Crystal	System	Theory	Remark	Result
amorphous gallium zinc oxide with an atomic Ga:Zn ratio of 5:1	O atom (neighbours Ga at 1.82 Å (which has 4 O), Ga at 1.94 Å (4 O), Ga at 1.94 Å (5 O); H at 2.29 Å; 2.29 Å from the defect) at an O vacancy with one H 2.2 Å away (charge -1; as H on metal; the missing O was bonded to 2 Ga and 1 Zn; the metals nearest to the vacant site are Ga at 1.4 Å, Ga at 1.6 Å, Zn at 2.4 Å, Ga at 2.7 Å and Zn at 3.1 Å)	HSE06 on r²SCAN geometries	such values missed their lab check; a learned potential made the glass; metals trap two of the electrons	quadrupole coupling C_Q of ¹⁷O 5.63 MHz; field-gradient asymmetry η 0.38
one N atom on free-standing graphene with a four-atom hole (one C and its three neighbours)	-	HSE06-D3(BJ) on r²SCAN+rVV10 geometries	barely checked against measurements	binding energy (at its deepest site, against the free atom, positive if bound) 8.21 eV; energy relative to ½ N2 (at its deepest site) -3.34 eV; energy relative to an adatom on the pristine sheet (at its deepest site) -7.80 eV
aqueous reaction SnF$_3$-OSi(OH)$_3$ + HCl (Sn–O cleavage, Sn silicate cluster model)	3 extra explicit H2O, [preassociated etchant] = 1 M, via initial coordination of the entering group to the metal	LC-ωPBE-D3(BJ)/SMD//B3LYP-D4	this method missed its lab check; includes the metal's uptake of water; the metal may hold too few waters; forms with a further bridge, which can be much lower, were left out	Gibbs energy of the reactant complex relative to the separated reactants (25 °C) -98.4 kJ/mol; Gibbs energy of the first transition state relative to the separated reactants (Sn-Cl forms, 25 °C) -53.2 kJ/mol; Gibbs energy of the first intermediate relative to the separated reactants (with the bond whole and a new group other than water on the metal, 25 °C) -132.0 kJ/mol; Gibbs energy of the second transition state relative to the separated reactants (H transfer, 25 °C) -130.1 kJ/mol; Gibbs energy of the second intermediate relative to the separated reactants (with the bond whole and a new group other than water on the metal, 25 °C) -130.1 kJ/mol; Gibbs energy of the third transition state relative to the separated reactants (Sn-O breaks, 25 °C) -82.6 kJ/mol
otherwise H-passivated (110) surface of Si	band of the antisymmetric B-H stretch of BH2 bonded to two Ge (one mode per cell) at the reacting site after the step B2H6(g) → BH3* + BH3(g) (at two bonded surface atoms (bare Ge and bare Ge)), 1.3 nm² supercell	r²SCAN+rVV10	the product may have lower forms	mean length of the stretching bonds 1.192 Å; Cartesian force constant between the bond's two atoms (along the bond) 22.0 eV/Å²
amorphous form of Ga$_2$O$_3$	O atom (bonded to 3 Ga; 2.41 Å from the defect) at interstitial H (charge -1; as H on metal; nearest metals Ga at 1.6 Å, Ga at 2.0 Å, Ga at 2.7 Å, Ga at 2.9 Å and Ga at 2.9 Å)	LAK on r²SCAN geometries	such values missed their lab check; a learned potential made the glass; usually not the lowest form at this charge	quadrupole coupling C_Q of ¹⁷O 5.27 MHz
Rh(hfac)(CO)2 adsorbed on Rh(111) precovered with 11.4 Al per nm²	1.57 nm² cell, hfac: hexafluoroacetylacetonate	r²SCAN+rVV10//rev-vdW-DF2	the same calculation in rev-vdW-DF2 missed its lab check on clean surfaces; the surface itself rearranges; it may split as it lands; the layer has a lower arrangement that the search missed; the search may have missed a lower arrangement of the layer; the slab's lower magnetic state isn't used	adsorption energy (negative if bound) -6.06 eV
bare monoclinic HfO2(-111)	N atom (in C2H6N; bonded to 2 C, and to Hf of the surface) of the adsorbed product of the step ZrCp(NMe2)3 → Zr(C5H5)(NMe2)2* + NMe2*, coverage 0.76 per nm²	r²SCAN ΔSCF on r²SCAN+rVV10 geometries	its lab check passed, but had no case like this; the product may have lower forms	core-level N 1s binding energy (from the vacuum level of the adsorbate-free surface, calibrated to one measured line) 402.13 eV
gaseous Nb((CH3)3CN)(N(CH3)2)2(NH2NH)	-	ωB97X-D3(BJ)	-	dipole moment 2.73 D